Q: What does vdW-DF3-opt2 give for the (110) surface of Hf2NbGe [P4/mmm] (9.8 Å film)?
A: The WF is 4.53 eV.

Task: estimate the r²SCAN result for the tetragonal TaNi2Al5(100) surface [I4/mmm] (3.9 Å film).
Answer: WF 4.43 eV

Q: What does r²SCAN give for the cubic PtSbSe(001) surface [P213] (6.3 Å film)?
A: The WF is 4.75 eV.

Q: What does r²SCAN give for the (001) surface of Rb2CoF4 [I4/mmm] (6.8 Å film)?
A: The WF is 2.27 eV.

Task: estimate the optPBE-vdW result for a (110) slab of ScRu2Bi (about 9 Å thick, with Os for the outermost Ru).
Answer: WF 4.17 eV

Q: What does HSE12s+SOC give for a (100) film of MgAg2Cu (about 10 Å thick ({110} on the underlying tetragonal axes)) (remark: doubtful: the k-mesh, or the interpolation on it, may be too coarse)?
A: The WF is 3.91 eV.

Q: What does HSE06 give for the cubic Ca8Rh(111) surface [Fm-3m] (6.4 Å film) (remark: doubtful)?
A: The WF is 2.74 eV.

Q: What does r²SCAN give for the tetragonal FePtCu2(110) surface [P4mm] (3.8 Å film)?
A: The WF is 4.91 eV.

Task: estimate the HSE06 result for the tetragonal YSc4(110) surface [I4/mmm] (7.0 Å film).
Answer: WF 2.76 eV

Q: What does vdW-DF3-opt1 give for the monoclinic Ta6Ru5Rh(100) surface [C2/m] (18.7 Å film)?
A: The WF is 4.74 eV.

Task: estimate the r²SCAN result for the tetragonal CrCuAl(101) surface [P4/nmm] (8.3 Å film).
Answer: WF 4.03 eV

Task: estimate the rev-vdW-DF2 result for an isolated sheet of monoclinic HfSeTe [P21/m] (1 layer).
Answer: WF 4.98 eV

Q: What does SCAN+rVV10 give for the marcasite-type NiSe2(001) surface [Pnnm] (9.1 Å film)?
A: The WF is 5.01 eV.

Task: estimate the PBEsol result for the tetragonal Ir2Zn2B(100) surface [P4/mbm] (5.7 Å film).
Answer: WF 4.58 eV

Q: What does PBEsol give for the (110) surface of VMnFeGa [F-43m] (8.0 Å film) (remark: doubtful)?
A: The WF is 4.80 eV.

Task: estimate the HSEsol+SOC result for the tetragonal LaCoBN(100) surface [P4/nmm] (12.9 Å film).
Answer: WF 2.88 eV